DFT results

| compound | space group | case | functional | surface formation energy [J m-2] |
|---|---|---|---|---|
| LaHfAu2Ga2 | P-6m2 | (11-20) surface, 4.4 Å film | MACE-MPA-0 (machine-learned potential) | 1.1 |
| AgCd2AlSe4 | #121 | (100) facet, d_slab = 9.0 Å | DFT-HSE06 | 0.5 |